Simulation summary

CH4N2S (P21212) by TASK → mean electron mass 1.56 electron masses
Mn3FeAl4 (P4/mmm), -4.5% [001] uniaxial strain by DFT-LDA → volume 11.8 Å³ per atom